Calculated properties

At the r2SCAN level, Y8Ag2In (space group C2/m) shows an enthalpy of formation of -0.2 eV per atom.